Q: What does B3LYP-D4/C-PCM give for the first transition state for Si-N bond cleavage in the silicon nitride cluster model SiF3-NHSiH3 by HF in water (no further explicit waters, etchant at 1 mol/L, associative path; at this point: Si-F forms and H transfer)?
A: The Si-N bond distance (bond to the leaving group) is 1.765 angstrom, the abs(ν_imag) is 421 1/cm, the length of the forming Si–F bond is 2.418 angstrom and the ∠(forming bond, bond to LG) is 67 °.

Task: estimate the B3LYP-D4/C-PCM result for the fifth transition state in the aqueous cleavage of the Si-N bond of Si(NHSiH3)(NH2)2-NHSiH3 (a cluster model of silicon nitride) by two HF (3 further explicit waters, etchant at 1 mol/L, its parts already together, associative path; at this point: H transfer).
Answer: Si-N bond distance (bond to the leaving group) 1.967 angstrom and abs(ν_imag) 989 1/cm

Task: estimate the B3LYP-D4/C-PCM result for the second transition structure in the reaction where the HF2⁻ anion cleaves the Si–N bond of Si(NH2)3–NH2 (a molecular model of silicon nitride) in water (2 further explicit waters, etchant at 1 mol/L, associative path; at this point: Si-N breaks).
Answer: Si-N bond distance (bond to the leaving group) 2.665 angstrom and abs(ν_imag) 68 1/cm

Q: What does B3LYP-D4/C-PCM give for the first transition state for Si-N bond cleavage in the silicon nitride cluster model Si(OH)3-NHSiH3 by HF in water (4 further explicit waters, etchant at 1 mol/L, associative path; at this point: Si-F forms)?
A: The Si-N bond distance (bond to the leaving group) is 1.873 angstrom, the abs(ν_imag) is 129 1/cm, the length of the forming Si–F bond is 2.441 angstrom and the ∠(forming bond, bond to LG) is 180 °.